compound & system & functional & remark & result \\
\hline
t-ZrO$_2$ (110) slab in vacuum (P42/nmc, 6 cation layers) & indexed in a 3.6 × 3.6 × 5.2 Å basis, double-sided H$_2$O adsorption, 3 per side per 26 Å² cell & one-shot HSE06 on r²SCAN+rVV10 orbitals and geometries & not checked against measurements; some molecules are loosely bound and turn easily; sensitive to the arrangement of H; the k-mesh can miss a band edge & ionisation energy (mean of both faces) 6.82 eV; electron affinity (mean of both faces) 0.94 eV; calculated band gap (counting any surface states) 5.88 eV \\
unsupported 8-cation-layer (011) slab cleaved from ferroelectric o-HfO$_2$ (Pca21) & polar c axis, -3% in-plane biaxial strain, 1 OH⁻ on the P+ face and 1 H⁺ on the P− face per 35 Å² & HSE06 on r²SCAN+rVV10 geometries & not checked against measurements; it may have no barrier to the lower form; sensitive to the arrangement of H; only metastable; the k-mesh can miss a band edge & ionisation energy (polarization's positive face) 7.58 eV; ionisation energy (polarization's negative face) 6.76 eV; electron affinity (polarization's positive face) 2.15 eV; electron affinity (polarization's negative face) 1.32 eV; calculated band gap (counting any surface states) 5.44 eV \\
a free-standing (111) film of 8 cation layers cut from polar orthorhombic (Pca21) Hf0.5Zr0.5O2 & polar axis c, Hf and Zr in alternate planes, in-plane lattice relaxed, with areas as cut, bare & r²SCAN+rVV10 & not checked against measurements; the k-mesh can miss a band edge & ionisation energy (polarization's positive face) 3.98 eV; ionisation energy (polarization's negative face) 7.27 eV; electron affinity (polarization's positive face) 2.48 eV; electron affinity (polarization's negative face) 5.77 eV; calculated band gap (counting any surface states) 1.50 eV \\